{"formula": "polar orthorhombic Hf₀.₅Zr₀.₅O₂ (space group Pca2_1) with 12.5% of the cations replaced by Al and 12.5% by Nb", "case": "stress-free boundary conditions, one quasirandom Hf₁₂Zr₁₂Al₄Nb₄O₆₄ simulation cell, whole-cell polarization switching that swaps polar and spacer layers", "xc": "PBEsol", "remark": "not checked against measurements", "ferroelectric switching barrier [meV per formula unit]": 29.7, "energy of the switched state relative to the initial state, with the dopant sites unchanged [meV per formula unit]": 9.1, "spontaneous polarization P_s (half the switched charge along c) [μC/cm²]": 39.9}
{"formula": "Pca2₁ HfO₂ with 3.12% Ca on cation sites, compensated by vacancies on 1.56% of O sites", "case": "film orientation (001), biaxial strain 0%, one Hf₃₁CaO₆₃ SQS, switching path: uniform, via Pbcm, oxygen through the cation planes", "xc": "LDA", "remark": "not checked against measurements", "ferroelectric switching barrier [meV per formula unit]": 167.2, "energy of the switched state relative to the initial state, with the dopant sites unchanged [meV per formula unit]": -0.1, "spontaneous polarization P_s (half the switched charge along c) [μC/cm²]": 66.1}
{"formula": "polar orthorhombic (Pca21) Hf0.5Zr0.5O2 with Al on 12.5% of the cation sites and Ta on 12.5% of the cation sites", "case": "stress-free, one quasi-random Hf12Zr12Al4Ta4O64 cell, lowest unconstrained path found for polarization reversal in 32 formula units", "xc": "r²SCAN", "remark": "not checked against measurements; the saddle is unconfirmed", "ferroelectric switching barrier [meV per formula unit]": 6.9}
{"formula": "polar orthorhombic (Pca21) Hf0.5Zr0.5O2 with Ce on 6.25% of the cation sites", "case": "(111) film at -2% biaxial strain, one quasi-random Hf15Zr15Ce2O64 cell, uniform polarization reversal through the tetragonal structure", "xc": "r²SCAN", "remark": "not checked against measurements", "ferroelectric switching barrier [meV per formula unit]": 47.7, "energy of the switched state relative to the initial state, with the dopant sites unchanged [meV per formula unit]": 9.3, "spontaneous polarization P_s (half the switched charge along c) [μC/cm²]": 53.4}
{"formula": "magnesium- and titanium-codoped wurtzite AlN, with 25% and 25% of cation sites occupied, respectively", "case": "zero external stress, single Al₂₄Mg₁₂Ti₁₂N₄₈ SQS cell, concerted ferroelectric switching via layered hexagonal geometry", "xc": "r²SCAN+rVV10", "remark": "not checked against measurements; probably an upper bound", "ferroelectric switching barrier [meV per formula unit]": 42.4}
{"formula": "Pca21-phase HfO₂ in which Zr fills adjacent cation planes normal to a in turn, on 25% of the cation sites", "case": "stress-free Hf₂₄Zr₈O₆₄ supercell, uniform polarization switching through the Pbcm phase, oxygen passing through the cation planes", "xc": "HSE06 on r²SCAN+rVV10 geometries", "remark": "not checked against measurements", "ferroelectric switching barrier [meV per formula unit]": 190.8}
{"formula": "polar orthorhombic (Pca21) HfO2 with Al on 6.25% of the cation sites, Ti on 3.12% of the cation sites and compensating vacancies on 1.56% of the O sites", "case": "stress-free, one quasi-random Hf29Al2TiO63 cell, uniform polarization reversal with the polar and spacer layers swapping roles", "xc": "r²SCAN", "remark": "not checked against measurements", "ferroelectric switching barrier [meV per formula unit]": 44.1, "energy of the switched state relative to the initial state, with the dopant sites unchanged [meV per formula unit]": 18.9, "spontaneous polarization P_s (half the switched charge along c) [μC/cm²]": 40.8}
{"formula": "Pca2₁ HfO₂ with 6.25% Bi on cation sites, compensated by vacancies on 1.56% of O sites", "case": "σ = 0, Hf₃₀Bi₂O₆₃ SQS (one configuration), homogeneous P reversal through Pbcm, O anions traversing the metal planes", "xc": "r²SCAN", "remark": "not checked against measurements", "ferroelectric switching barrier [meV per formula unit]": 171.0, "energy of the switched state relative to the initial state, with the dopant sites unchanged [meV per formula unit]": 2.1, "spontaneous polarization P_s (half the switched charge along c) [μC/cm²]": 69.0}
{"formula": "polar orthorhombic (Pca21) ZrO2 with Ca on 3.12% of the cation sites and compensating vacancies on 1.56% of the O sites", "case": "stress-free, one quasi-random Zr31CaO63 cell, uniform polarization reversal with oxygen crossing the cation planes, through Pbcm", "xc": "r²SCAN+rVV10", "remark": "not checked against measurements", "ferroelectric switching barrier [meV per formula unit]": 131.4, "energy of the switched state relative to the initial state, with the dopant sites unchanged [meV per formula unit]": -0.1, "spontaneous polarization P_s (half the switched charge along c) [μC/cm²]": 65.4}
{"formula": "Pca2₁ ZrO₂ with 3.12% Ca on cation sites, compensated by vacancies on 1.56% of O sites", "case": "film orientation (111), biaxial strain -1%, one Zr₃₁CaO₆₃ SQS, switching path: uniform, via Pbcm, oxygen through the cation planes", "xc": "HSE06 on r²SCAN+rVV10 geometries", "remark": "not checked against measurements", "ferroelectric switching barrier [meV per formula unit]": 158.7}
{"formula": "wurtzite AlN doped with Sc (16.7% of all cation sites), with the dopants restricted to alternating c-planes", "case": "stress-free conditions, Al₄₀Sc₈N₄₈ computational cell, concerted polarization reversal of the whole cell via the layered hexagonal geometry", "xc": "LDA", "remark": "not checked against measurements", "ferroelectric switching barrier [meV per formula unit]": 120.1, "energy of the switched state relative to the initial state, with the dopant sites unchanged [meV per formula unit]": -0.1}
{"formula": "wz-Al₀.₆₇Sc₀.₃₃N with a cation-site Ga concentration of 8.33%", "case": "+3% biaxially strained (0001) film, disorder represented by a single Al₂₈Sc₁₆Ga₄N₄₈ SQS, concerted polarization flip through the flat-layered hexagonal structure", "xc": "LDA", "remark": "not checked against measurements", "ferroelectric switching barrier [meV per formula unit]": 44.7, "energy of the switched state relative to the initial state, with the dopant sites unchanged [meV per formula unit]": 3.3}
{"formula": "wurtzite GaN with Gd on 8.33% of the cation sites", "case": "(0001) film at +1% biaxial strain, one quasi-random Ga44Gd4N48 cell, uniform polarization reversal through the layered hexagonal structure", "xc": "PBEsol", "remark": "not checked against measurements", "ferroelectric switching barrier [meV per formula unit]": 442.0, "energy of the switched state relative to the initial state, with the dopant sites unchanged [meV per formula unit]": 0.4}
{"formula": "polar orthorhombic HfO₂ doped with 3.12% Ca (cation-site basis) with both compensating (1.56%) and uncompensated (1.56%) vacancies on the O sites", "case": "stress-free boundary conditions, one quasirandom Hf₃₁CaO₆₂ simulation cell, whole-cell polarization switching that swaps polar and spacer layers", "xc": "r²SCAN", "remark": "not checked against measurements", "ferroelectric switching barrier [meV per formula unit]": 71.4, "energy of the switched state relative to the initial state, with the dopant sites unchanged [meV per formula unit]": 22.2, "spontaneous polarization P_s (half the switched charge along c) [μC/cm²]": 48.8}
{"formula": "polar orthorhombic (Pca21) ZrO2 with Ga on 6.25% of the cation sites and F on 3.12% of the anion sites", "case": "stress-free, one quasi-random Zr30Ga2O62F2 cell, uniform polarization reversal with oxygen crossing the cation planes, through Pbcm", "xc": "HSE06 on r²SCAN+rVV10 geometries", "remark": "not checked against measurements", "ferroelectric switching barrier [meV per formula unit]": 151.4}
{"formula": "Pca2₁ Hf₀.₅Zr₀.₅O₂ with 3.12% Co on cation sites, compensated by vacancies on 1.56% of O sites", "case": "no applied stress, one quasirandom Zr₁₆Hf₁₅CoO₆₃ supercell, lowest-energy route found for polarity inversion of 32 f.u., path unconstrained", "xc": "LDA", "remark": "not checked against measurements", "ferroelectric switching barrier [meV per formula unit]": 38.6}
{"formula": "Y,Ge-codoped polar orthorhombic (Pca2_1) ZrO₂ with Y on 6.25% and Ge on 3.12% of the cation sites and compensating vacancies on 1.56% of the O sites", "case": "zero stress, single Zr₂₉Y₂GeO₆₃ SQS, homogeneous polarization switching via the tetragonal phase", "xc": "HSE06 on r²SCAN+rVV10 geometries", "remark": "not checked against measurements", "ferroelectric switching barrier [meV per formula unit]": 32.1}
{"formula": "w-GaN with 41.7% Sc on the cation sublattice, ordered as complete columns parallel to c", "case": "zero stress, Ga₂₈Sc₂₀N₄₈ supercell, lowest-energy unconstrained polarization switching path found for 48 formula units", "xc": "PBEsol", "remark": "not checked against measurements", "ferroelectric switching barrier [meV per formula unit]": 77.8}
{"formula": "zinc- and tantalum-codoped wurtzite AlN, with 25% and 12.5% of cation sites occupied, respectively", "case": "no applied stress, one quasirandom Al₃₀Zn₁₂Ta₆N₄₈ supercell, lowest-energy route found for polarity inversion of 48 f.u., path unconstrained", "xc": "PBEsol", "remark": "not checked against measurements", "ferroelectric switching barrier [meV per formula unit]": 69.7}
{"formula": "polar orthorhombic (Pca21) HfO2 with La on 6.25% of the cation sites and compensating vacancies on 1.56% of the O sites, with the dopants filling adjacent cation planes in turn, normal to the polar phase's c axis", "case": "stress-free, Hf30La2O63 cell, uniform polarization reversal with the polar and spacer layers swapping roles", "xc": "PBEsol", "remark": "not checked against measurements", "ferroelectric switching barrier [meV per formula unit]": 81.4, "energy of the switched state relative to the initial state, with the dopant sites unchanged [meV per formula unit]": 13.4, "spontaneous polarization P_s (half the switched charge along c) [μC/cm²]": 49.4}
{"formula": "Gd,Si-codoped polar orthorhombic (Pca2_1) Hf₀.₅Zr₀.₅O₂ with Gd on 6.25% and Si on 3.12% of the cation sites and compensating vacancies on 1.56% of the O sites", "case": "σ = 0, Zr₁₅Hf₁₄Gd₂SiO₆₃ SQS (one configuration), homogeneous P reversal through Pbcm, O anions traversing the metal planes", "xc": "r²SCAN+rVV10", "remark": "not checked against measurements", "ferroelectric switching barrier [meV per formula unit]": 135.6, "energy of the switched state relative to the initial state, with the dopant sites unchanged [meV per formula unit]": 14.0, "spontaneous polarization P_s (half the switched charge along c) [μC/cm²]": 71.2}
{"formula": "wz-Al₀.₆₇Sc₀.₃₃N with a cation-site B concentration of 16.7%", "case": "zero external stress, single Al₂₄Sc₁₆B₈N₄₈ SQS cell, concerted ferroelectric switching via layered hexagonal geometry", "xc": "r²SCAN", "remark": "not checked against measurements", "ferroelectric switching barrier [meV per formula unit]": 197.1, "energy of the switched state relative to the initial state, with the dopant sites unchanged [meV per formula unit]": 27.8}
{"formula": "polar orthorhombic Hf₀.₅Zr₀.₅O₂ (space group Pca2_1) with 12.5% of the cations replaced by Sc and 12.5% by Ta", "case": "stress-free boundary conditions, one quasirandom Hf₁₂Zr₁₂Sc₄Ta₄O₆₄ simulation cell, whole-cell polarization switching that swaps polar and spacer layers", "xc": "r²SCAN+rVV10", "remark": "not checked against measurements; another path to the same state is lower", "ferroelectric switching barrier [meV per formula unit]": 76.7}
{"formula": "Pca2₁ HfO₂ with 18.8% Lu on cation sites, compensated by vacancies on 4.69% of O sites", "case": "no applied stress, one quasirandom Hf₂₆Lu₆O₆₁ supercell, lowest-energy route found for polarity inversion of 32 f.u., path unconstrained", "xc": "r²SCAN+rVV10", "remark": "not checked against measurements; the polar phase is strongly distorted; a more distorted form of the stress-free polar phase is lower", "ferroelectric switching barrier [meV per formula unit]": 66.7}
{"formula": "wz-Al₀.₆₇Sc₀.₃₃N with a cation-site Gd concentration of 4.17%", "case": "no applied stress, one quasirandom Al₃₀Sc₁₆Gd₂N₄₈ supercell, lowest-energy route found for polarity inversion of 48 f.u., path unconstrained", "xc": "PBEsol", "remark": "not checked against measurements", "ferroelectric switching barrier [meV per formula unit]": 59.9}
{"formula": "wz-Ga₀.₇₅Sc₀.₂₅N with a cation-site In concentration of 12.5%", "case": "no applied stress, one quasirandom Ga₃₀Sc₁₂In₆N₄₈ supercell, lowest-energy route found for polarity inversion of 48 f.u., path unconstrained", "xc": "PBEsol", "remark": "not checked against measurements", "ferroelectric switching barrier [meV per formula unit]": 85.8}
{"formula": "wz-GaN with a cation-site B concentration of 4.17%", "case": "+2% biaxially strained (0001) film, disorder represented by a single Ga₄₆B₂N₄₈ SQS, concerted polarization flip through the flat-layered hexagonal structure", "xc": "r²SCAN+rVV10", "remark": "not checked against measurements", "ferroelectric switching barrier [meV per formula unit]": 456.8, "energy of the switched state relative to the initial state, with the dopant sites unchanged [meV per formula unit]": 0.0}
{"formula": "Pca2₁ ZrO₂ with 3.12% Mg on cation sites, compensated by vacancies on 1.56% of O sites", "case": "(111)-oriented film at -2% epitaxial strain, biaxial, one Zr₃₁MgO₆₃ special quasirandom structure, uniform switching in which polar layers become spacers and vice versa", "xc": "LDA", "remark": "not checked against measurements", "ferroelectric switching barrier [meV per formula unit]": 39.0, "energy of the switched state relative to the initial state, with the dopant sites unchanged [meV per formula unit]": 29.4, "spontaneous polarization P_s (half the switched charge along c) [μC/cm²]": 54.9}
{"formula": "titanium-doped ZrO₂ in the polar Pca2_1 phase, Ti on 6.25% of cation sites", "case": "film orientation (001), biaxial strain +3%, one Zr₃₀Ti₂O₆₄ SQS, switching path: uniform, via Pbcm, oxygen through the cation planes", "xc": "HSE06 on r²SCAN+rVV10 geometries", "remark": "not checked against measurements", "ferroelectric switching barrier [meV per formula unit]": 211.5}
{"formula": "wurtzite-type Al₀.₇₅Sc₀.₂₅N doped with zinc on 2.08% of the cation sites and oxygen on 2.08% of the anion sites", "case": "zero external stress, single Al₃₅Sc₁₂ZnN₄₇O SQS cell, concerted ferroelectric switching via layered hexagonal geometry", "xc": "LDA", "remark": "not checked against measurements", "ferroelectric switching barrier [meV per formula unit]": 90.4, "energy of the switched state relative to the initial state, with the dopant sites unchanged [meV per formula unit]": 10.1}
{"formula": "magnesium- and tantalum-codoped wurtzite AlN, with 33.3% and 16.7% of cation sites occupied, respectively", "case": "no applied stress, one quasirandom Al₂₄Mg₁₆Ta₈N₄₈ supercell, lowest-energy route found for polarity inversion of 48 f.u., path unconstrained", "xc": "r²SCAN", "remark": "not checked against measurements; the saddle is unconfirmed", "ferroelectric switching barrier [meV per formula unit]": 14.4}
{"formula": "wz-GaN with a cation-site Lu concentration of 25%", "case": "zero external stress, single Ga₃₆Lu₁₂N₄₈ SQS cell, concerted ferroelectric switching via layered hexagonal geometry", "xc": "r²SCAN+rVV10", "remark": "not checked against measurements", "ferroelectric switching barrier [meV per formula unit]": 297.7, "energy of the switched state relative to the initial state, with the dopant sites unchanged [meV per formula unit]": 6.5, "spontaneous polarization P_s (half the switched charge along c) [μC/cm²]": 117.2}